Computed values

Formula; Symmetry; Case; Theory; N(E) within ~0.4 eV of EF [states/eV per atom]
SnGe6; R-3m, No. 166; neutral Ge vacancy defect (Vac(Ge)) (site 5 of 6), 42 atoms/cell; r²SCAN; 0.164